[LAK on r2SCAN geometries] amorphous InGaZnO4 (cooled at 3 K/ps), O atom (bonded to 1 In, 2 Ga and 1 Zn; 2.96 Å from the defect) at interstitial H (charge -1; as H on metal; nearest metals Zn at 1.6 Å, Ga at 1.7 Å, Zn at 3.0 Å, Ga at 3.2 Å and In at 3.3 Å) (remark: such values missed their lab check; a learned potential made the glass; usually not the lowest form at this charge): ¹⁷O quadrupolar coupling constant C_Q = 2.51 MHz
[r2SCAN+rVV10//rev-vdW-DF2] the reaction cyclo[CCHCHCHCH]* → cyclo[CCCHCHCH]* + H* on Ir(100) (remark: not checked against measurements): energy of reaction with all species adsorbed separately = -0.18 eV
[HSE06 hybrid DFT] normal spinel Al₂MgO₄, tantalum at the aluminum position (remark: spin-orbit coupling matters here, and is left out; less sure for a partly filled d or f shell; the host's gap may be too narrow): E(+1/+2) - E_VBM = 4.12 eV, E_CBM - E(+1/+2) = 3.06 eV, E(0/+1) - E_VBM = 5.20 eV, E_CBM - E(0/+1) = 1.98 eV, E(-1/0) - E_VBM = 6.18 eV, E_CBM - E(-1/0) = 1.00 eV
[PBE0-D3(BJ)//ωB97X-D3(BJ)] the gas-phase dissociative ionization e⁻ + Mo(CO)5(NMe3) → Mo(CO)4(NMe3)⁺ (rearranged) + CO + 2 e⁻ (remark: not checked against measurements): 0 K thermochemical threshold energy = 8.74 eV
[r2SCAN meta-GGA] AlN, nitrogen–hydrogen defect pair (Nᵢ–Hᵢ), charge +1, C1 symmetry, local vibrational mode: the highest of 4, mainly a stretch of N-H: fraction of the mode's kinetic energy localized on the defect's H atom = 0.94, fraction of the mode's kinetic energy localized on the defect's N atom = 0.06, polar angle θ of the displacement relative to c (defect H) = 83 °
[r2SCAN+rVV10] perovskite superlattice with CaTiO₃ and CaHfO₃ layered parallel to the (111) plane, (m, n) = (1, 1) cation layers, stress σ = 0, space group P21/c (remark: not checked against measurements): Hf-site ECoN = 6, maximum displacement of hafnium atoms from their ideal sites = 0.00 Å, average Ti–ligand bond length = 1.964 Å, shortest bond distance involving titanium = 1.961 Å, Ti-site ECoN = 6, maximum displacement of titanium atoms from their ideal sites = 0.00 Å
[rev-vdW-DF2 on r2SCAN+rVV10 geometries] amorphous Hf2Si2O5N2, one Ar atom, at one cell's lowest site, centred 2.61 Å from the nearest atom of the undisturbed glass, closest contact Ar to O 2.81 Å (remark: not checked against measurements; a learned potential made the glass): energy of solution from the gas phase (negative if energetically favourable) = 0.31 eV
[r2SCAN+rVV10] bare amorphous Al2O3, etch step *AlBr + HBr(g) → *AlBr-Br + H (on 1 Br) (HBr splitting its H-Br bond; once the site has reacted with 1 HBr), at a site with one Al that starts bonded to O at 1.71, O at 1.79, O at 1.82 and Br at 2.27 Å, 1.11 nm² cell (remark: one patch of a glass that a learned potential made): Al-Br distance at the transition state (a bond that the reaction forms) = 2.82 Å, scissile Br–H bond length in the transition structure = 1.53 Å
[HSE06 hybrid DFT] YAG (Al₅Y₃O₁₂) (Ia-3d), sodium at the yttrium position: distance between Na and its nearest neighbor O in the 0 charge state = 2.32 Å, Na displacement from the ideal lattice site, charge state 0 = 0.11 Å
[r2SCAN ΔSCF on r2SCAN+rVV10 geometries] HfO₂(001) (monoclinic, hydroxylated, bridging OH at 7.6 nm⁻²), surface Hf atom (bonded to 6 O, and to O of the adsorbate; 1.1 Å below the adsorbate-free surface's top heavy atom) beside intact adsorbed MeOH, θ = 0.95 nm⁻² (remark: its lab check passed, but had no case like this; less sure for a transition metal in a compound): XPS chemical shift of Hf 4f7/2 from the substrate component = 0.06 eV, initial-state term of ΔE_B(Hf 4f7/2) relative to the substrate line = -0.17 eV, final-state term of ΔE_B(Hf 4f7/2) relative to the substrate peak = 0.23 eV
[HISS] V_O–N complex near the SiO₂/polar Al₀.₂₅Ga₀.₇₅N interface, a-SiO₂, 1.0 Å from interface 1 on metal-polar Al₀.₂₅Ga₀.₇₅N(0001) (remark: one site in one model; shallow levels aren't counted): most stable defect charge state with the Fermi energy at the valence-band maximum of Al₀.₂₅Ga₀.₇₅N = 3 e, most stable defect charge when the Fermi energy is at the bottom of the Al₀.₂₅Ga₀.₇₅N conduction band = -1 e
[r2SCAN with a full core hole] amorphous ternary oxide containing indium and zinc in a mole ratio of 1 to 1, O atom (neighbours Zn at 1.94 Å (which has 4 O), In at 2.13 Å (5 O), In at 2.24 Å (5 O), In at 2.24 Å (6 O)), pristine, quenched model 6, 1 eV broadening, energies calibrated against the measured ZnO peak (remark: not checked against measurements; a learned potential made the glass): σ_peak (O K-edge absorption, 1st of 3 peaks) = 1.07 Mb, O K-edge absorption cross section at the 2nd of 3 peaks = 0.69 Mb, O K-edge XANES intensity at the top of peak 3 of 3 (as a cross section) = 0.36 Mb
[HSE06//r2SCAN+rVV10] Cl/GaAs(110) with 11.8 Cl atoms nm⁻² adsorbed on the originally clean surface, removal of one surface atom as AsCl3(g), simulation cell with a 1.35 nm² cross-section parallel to the surface (remark: not checked against measurements; a rebuilt layer, which a real surface needn't reach; an upper bound): lowest-energy removal cost among the sites examined, any ligands taken off the surface = 1.76 eV
[r2SCAN+rVV10] single In adatom on the Au(111) surface: minimum adatom–Au distance in the ground-state adsorption geometry = 2.83 Å, elevation above the unadsorbed surface's outermost atom at the energetically lowest site = 2.27 Å, net Bader charge at the lowest-energy adsorption site = 0.59 e, abs(μ_spin) on the adatom (Hirshfeld, lowest site) = 0.00 μ_B, energy of the hcp hollow relative to the fcc hollow = 0.023 eV
[r2SCAN on r2SCAN+rVV10 geometries] amorphous-phase Al₂SiO₅, reaction Al-O + HBr → Al-Br + H-O of one molecule with one Al-O bond, for one representative 1.81 Å Al–O bond, attacked Al coordinated by 4 O, leaving O by 3 Al, at 110° and 115° to the breaking bond (remark: the same calculation in r2SCAN+rVV10 missed its lab check on reaction energies; a learned potential made the glass; other bonds change too; the search is unsure in glasses with a metal; the attacked bond doesn't fully break; the search may have missed a lower form): reaction energy relative to the gas-phase molecule and the pristine glass (negative = exothermic) = 1.34 eV
[RPBE//rev-vdW-DF2] the reaction CH3CH2OH* → CH3CH2O* + H* on Mo(110) precovered with 1.7 C6H6 per nm², 1.75 nm² cell (remark: any barrier to entering the layer is left out): transition-state level on the energy profile, with the gas-phase reactant as zero = 0.39 eV
[DFT (PBEsol)] 2H-MoS₂, oxygen–fluorine defect pair (O_{S}–F_{S}), 2H polytype, at the measured lattice, charge +1, C3v symmetry, local vibrational mode: the 3rd highest of 3, mostly of atoms other than the defect's O and F, in a phonon gap (remark: its lab check passed, but had no case like this): harmonic vibrational frequency = 252 cm-1
[r2SCAN with half a core hole] amorphous ternary oxide containing gallium and zinc in a mole ratio of 1 to 5, O atom (neighbours Ga at 1.80 Å (which has 4 O), Ga at 1.82 Å (4 O), Zn at 1.96 Å (4 O)), pristine, quenched model 1, 1 eV broadening, energies calibrated against the measured ZnO peak (remark: such values missed their lab check; a learned potential made the glass): O K-edge XANES onset energy at σ = 0.25 Mb = 532.94 eV, O K-edge XAS centroid (528–548 eV) = 539.26 eV, oxygen K-edge absorption peak energy (1st of 2 peaks) = 535.8 eV, position of the 2nd of 2 oxygen K-edge absorption peaks = 537.7 eV
[rev-vdW-DF2] SiH₃SiHSiH₃ on the Si-terminated tetragonal WSi₂(112) surface at an initial O coverage of 12.9 atoms/nm², 1.24 nm² of surface per periodic cell (remark: this method missed its lab check on clean surfaces; the surface itself rearranges; may include a further rebuilding of the surface): ΔE_f [SiH₄(g)/H₂(g) reference] = -0.44 eV, E_ads − E_ads(clean surface), positive if weaker = 0.69 eV
[optB86b-vdW on r2SCAN geometries] TaC (Fm-3m), dissolved Cd, rich limits set by the pure elements or spontaneous vacancies, ignoring other compounds (remark: the same calculation in r2SCAN missed its lab check; this route is in doubt): activation energy for Ta-vacancy-mediated diffusion at equilibrium under Ta-rich conditions, referenced to the most stable site = 8.33 eV, activation energy for Ta-vacancy-mediated diffusion at equilibrium under C-rich conditions, referenced to the most stable site = 7.73 eV
[DD-r2SCAN] 4H-SiC (P63mc), P on C's site next to P on Si's site, on the hexagonal site of C and the quasi-cubic site of Si, net spin 1 μB at charge +1 and 0 μB at charge 0 (remark: one charge is never the lowest (negative U); such values missed their lab check): vertical emission energy for radiative capture of an electron by the defect in charge state +1 = 0.24 eV, vertical defect-to-conduction-band transition energy, initial charge 0 = 1.72 eV, vertical photoluminescence energy for hole capture at charge 0 = 1.78 eV, vertical hole photoionization energy of the defect in charge state +1 = 3.26 eV
[r2SCAN molecular dynamics] amorphous SiO₂ with 2.1 OSiMe3 and 2.1 OH groups per nm², recoil ejection of Si(OH)2 from the surface, T = 0 K, supercell area 1.45 nm², one trajectory following a 17.43 eV outward normal recoil of the whole Si(OH)₂ species, with its Si atom 4.83 Å deeper than the topmost atom and 2 Si–O bonds to the surface (remark: may be off, as the trajectory didn't conserve energy well; a learned potential made the glass): ΔE_pot(t = 86.69 fs) = 11.24 eV, ΔE_pot(t = 110.51 fs) = 11.88 eV, ΔE_pot(t = 138.64 fs) = 12.51 eV, ΔE_pot(t = 182.37 fs) = 12.84 eV, ΔE_pot(t = 226.12 fs) = 12.89 eV, ΔE_pot(t = 284.26 fs) = 12.51 eV
[r2SCAN ΔSCF] GaN, technetium at the gallium position, charge 0, atom: Ga with 4 N at 1.95 to 1.98 Å, 5.0 Å from the defect (remark: such values missed their lab check, which had only other elements): Ga 2p core-level shift relative to the perfect crystal = 0.08 eV, initial-state Ga 2p binding-energy shift with respect to the pristine crystal = 0.09 eV, final-state term of the Ga 2p CLS (referenced to the defect-free bulk) = -0.01 eV
[RPBE//rev-vdW-DF2] CHCHCHCHCCHCH adsorbed on the Rh(100) surface (remark: the same calculation in rev-vdW-DF2 missed its lab check): ΔE_f [CH₄(g)/H₂(g) reference] = 8.11 eV